{"formula": "ScIn4", "sg": "P21/m", "xc": "DFT-PBEsol", "avg. NN distance at the Sc site (12 neighbors) [angstrom]": 3.173}